MgBi$_{2}$Te$_{4}$, $\mathrm{Pb_{Bi}}$ in a sheet, 1 in 8 | SG4 | energy of substitution: 0.43 eV